DFT results

## Hg$_{2}$PbSSe$_{2}$ in P3m1, #156
r2SCAN+SOC results
formation enthalpy: -0.28 eV per atom

## K$_{3}$Cu$_{3}$As$_{2}$ in R$\bar{3}$m, #166
HSE06 results
formation enthalpy: -0.42 eV per atom

## Ti$_{2}$MoRu in Fm$\bar{3}$m, #225
r2SCAN+rVV10+SOC results
formation enthalpy: -0.41 eV per atom

## Zr$_{4}$TiHfN$_{6}$ in P3m1, #156
SevenNet-0 (machine-learned potential) results
formation enthalpy: -1.72 eV per atom

## HfCuGa$_{2}$ in P4/mmm, #123
r2SCAN-L results
formation enthalpy: -0.35 eV per atom

## CaCu$_{2}$S$_{2}$ in P$\bar{3}$m1, #164
PBEsol results
formation enthalpy: -1.00 eV per atom

## Pd$_{4}$S$_{3}$O in I$\bar{4}$2m, #121
PBEsol results
formation enthalpy: -0.41 eV per atom

## Y3LiNiCuAl3 in P-6
optB86b-vdW results
formation enthalpy: -0.43 eV per atom